{"formula": "gas-phase reaction Hf(CH3O)(MeCp)2(CH3) + cyclo[OSiH2OSiH2] → Hf(OSiH2OSiH2(cyclo[C(CH3)CHCHCHCH]))(CH3O)(MeCp)(CH3)", "case": "second reactant: a molecular model of a siloxane ring of two Si; surface modeled: silica", "xc": "ωB97X-D3(BJ)", "interatomic distance of the former Hf–C bond in the product [Å]": 3.84, "Mayer's bond order for the ruptured hafnium-carbon bond in the reaction product": 0.06, "newly formed Hf–O bond distance in the product [Å]": 1.97, "Mayer's bond order for the new hafnium-oxygen bond in the reaction product": 0.90, "newly formed Si–C bond distance in the product [Å]": 1.91, "Mayer's bond order for the new silicon-carbon bond in the reaction product": 0.86}